Computed values

| formula | symmetry | system | method | remark | result |
|---|---|---|---|---|---|
| Al2 Ge2 Hf3 | No. 71 | - | GGA-PBEsol | - | formation enthalpy -0.5 eV atom⁻¹ |
| ZnGa2SnN4 | I-42m | - | the Wannier-Mott model (on r2SCAN's masses and permittivity) | by the Wannier-Mott model | calculated Eb of the optical-gap exciton 0.03 eV |
| Ag2 Ba1 La1 O4 | No. 123 | - | r²SCAN | - | formation enthalpy -1.9 eV atom⁻¹ |
| Au1 Bi1 Te2 | No. 160 | - | GGA-PBEsol | - | K0 48 GPa |
| HfOSe | P213 | - | r2SCAN+rVV10 | - | total magnetic moment per atom 0.0 μB per atom |
| O8 Pt3 Zn2 | No. 12 | - | r²SCAN | - | calculated Eg 1.5 eV |
| patrónite (VS4) | - | - | Boltzmann equation in r2SCAN+rVV10 | - | proportion of κL due to wave-like phonon tunnelling at 300 K (Boltzmann equation, r2SCAN) 3.00 %; average phonon broadening relative to mode frequency at 300 K from the BTE with the r2SCAN functional 1.10 % |
| Hg1 Te2 | No. 154 | - | HSE | - | calculated Eg 1.4 eV |
| As1 Bi2 Ga1 Te6 | No. 148 | - | AMSET without the carriers' screening of phonons (r2SCAN's bands fitted to HSE06's, with spin-orbit coupling) | - | inverse hole lifetime due to polar phonons in the impurity-free crystal at 900 K 166.0 per ps |
| Co1 Nb2 O6 | No. 136 | - | r2SCAN+U | - | formation enthalpy -2.6 eV atom⁻¹ |
| Co1 Ge1 Ni1 Sb1 Zr2 | No. 11 | - | r²SCAN | - | formation enthalpy -0.7 eV atom⁻¹ |
| O1 Rb3 | No. 193 | (11-20)-oriented surface | r2SCAN+rVV10 | - | WF 1.9 eV |
| Dy1 Sb3 Se6 | No. 11 | - | r2SCAN with the gap of HSE06, with independent particles | - | film extinction coefficient at 365 nm 2.84; index of refraction of the film at 365 nm 3.49 |
| Ag2 As1 Sc3 Te4 | No. 166 | - | r2SCAN+rVV10, at 300 K with vibrations | - | V(300 K) from r2SCAN with phonon contributions 25.13 Å³ per atom |
| Al2 Hf3 Nb2 Zr1 | No. 6 | - | first-order quasi-harmonic phonons in HSE06 (with r2SCAN's k-mesh correction) | - | quasi-harmonic atomic volume at 300 K (HSE06) 19.67 Å³ per atom; degree of cancellation of the positive part of the thermal expansion by negative-γ phonon modes at 300 K with the HSE06 hybrid functional 0.00 % |
| Ga4 Mg1 O8 Tl1 | No. 216 | - | r²SCAN | - | current spin polarisation (positive for majority spin) 0.00 %; smallest principal value of the plasma frequency tensor 2.20 eV; ωp (maximum over directions) 2.20 eV; resistivity scaling figure of merit ρ0 × λ 41.1 10⁻¹⁶ Ω m²; ρ × λ (best axis) 41.1 10⁻¹⁶ Ω m²; ρ0λ along the worst transport axis 41.1 10⁻¹⁶ Ω m² |
| rock-salt GeTe | - | temperature: 300, bands: hse06, doping: 19 | Boltzmann transport with scattering in proportion to the density of states (r2SCAN's bands fitted to HSE06's, with spin-orbit coupling) | - | S (ne = 10¹⁹ cm⁻³, T = 300 K, τ⁻¹ ∝ DOS) -67 μV K⁻¹; p-type Seebeck coefficient S (10¹⁹ cm⁻³, 300 K, DOS-proportional scattering) 36 μV K⁻¹ |
| Li1 Mo1 O3 | No. 161 | - | r²SCAN | - | width of the transparency window above the lowest plasmon 1.21 eV; energy width of the hyperbolic regime 0.01 eV; C* (CIE L*C*h) 42; CIE L* 41; a* (CIE 1976 L*a*b*) 41; b* (yellowness/blueness) 7 |
| Ba1 Bi2 Mg1 | No. 139 | - | r2SCAN+rVV10 | - | total magnetic moment per atom 0.0 μB per atom |
| Ag1 Ba4 Hf2 Nb4 O24 Rb3 Zr2 | No. 35 | - | r²SCAN | - | K0 172 GPa |
| Pb2Fe2Si2O9 | Pbcn | (010) surface | r2SCAN+U | - | ionization potential 5.4 eV |
| Mo3B2S9 | P-62m | - | r2SCAN+rVV10 | - | K0 48 GPa |
| Ir1 Re3 | No. 194 | - | r²SCAN | - | G 216 GPa; Young's modulus 545 GPa |
| In2 Se3 Zr1 | No. 11 | (1 0 -1)-oriented surface | r2SCAN+rVV10 | - | ionization potential 4.8 eV |